Sc₂AlN₃ (#164) by DFT-PBEsol => formation energy from the elements -1.80 eV per atom
Pb4HgS3Se2 (I4mm) by r2SCAN+SOC (remark: doubtful: it includes the strain energy of another functional's geometry) => formation energy from the elements -0.46 eV per atom
Ta5NbN6 (Imm2) by PET-MAD-S 1.6 (machine-learned potential) => bulk modulus 276 GPa
ordered Mg₀.₅Cd₀.₂₅Zn₀.₂₅Se₀.₅S₀.₅ (#5) by DFT-PBEsol => average electronic part of the relative permittivity 5.535, orientationally averaged refractive index in the long-wavelength limit 2.353
YMnPb (#194) by PBEsol+SOC => total magnetic moment per atom 1.13 μB/atom
W₂Cu₃Zn (#123), using the W₂Ir₃Zn cell parameters by HISS => theoretical bandgap 0.00 eV
CoPt₃Si₈ (#221) by vdW-DF2 => average DOS within approximately ±0.4 eV of the Fermi level 0.314 states/eV per atom
Mn₄Pd₃Pt (#123) by hybrid DFT (HSE06) (remark: not the ground state) => theoretical bandgap 0.00 eV
RbK4AgSb2 (R-3m) by DFT (r2SCAN) => volume per atom 38.0 Å^3/atom
ordered ZnS₀.₄Se₀.₄Te₀.₂ (#119) by DD-PBE0+SOC => theoretical bandgap 1.94 eV
ReRh2 (Cmcm), -2% biaxial strain in the (010) plane by SevenNet-0 (machine-learned potential) (remark: without LO-TO splitting) => highest-frequency Γ mode without LO–TO splitting 189 1/cm
In₂C₃N₆ (#12) by DFT (r2SCAN) => static relative permittivity 28.6